r2SCAN with HSE06 band edges run on Y3BiO7 (P-1), Bi on Y's site, site 2i at 0.46 0.99 0.25 (remark: further charges may be stable) finished: emission width at 300 K (hole capture at charge +1) = 0.59 eV
HSE06 hybrid DFT run on α-Si3N4 (#159), rhodium replacing silicon, on the 6c site with fractional coordinates (0.08, 0.51, 0) finished: emission width at 300 K (electron capture at charge 0) = 0.68 eV
r2SCAN+rVV10 with HSE06 band edges run on ordered Mg0.4Cd0.6Se (#119), lithium replacing magnesium (remark: further charges may be stable) finished: emission width at 300 K (electron capture at charge 0) = 0.42 eV
r2SCAN with HSE06 band edges run on dolomite-type MgSnB2O6, interstitial oxygen (remark: further charges may be stable) finished: emission width at 300 K (hole capture at charge -2) = 0.75 eV
HSE06 hybrid DFT run on clinoenstatite (MgSiO3) (P21/c), Ni on Mg's site, site 4e at 0.25 0.65 0.47 finished: emission width at 300 K (electron capture at charge +1) = 0.84 eV
r2SCAN with HSE06 band edges run on Ti3Sn7O20 (Cmmm), O vacancy, site 8o at 0.2 0 0.3 (remark: further charges may be stable) finished: emission width at 300 K (hole capture at charge 0) = 0.63 eV
r2SCAN with HSE06 band edges run on GaMg2PN4 (#31), vacancy on the gallium sublattice finished: emission width at 300 K (electron capture at charge -2) = 0.64 eV
r2SCAN with HSE06 band edges run on tetragonal SiS2 (I-42d), Ti on Si's site finished: emission width at 300 K (hole capture at charge -1) = 0.35 eV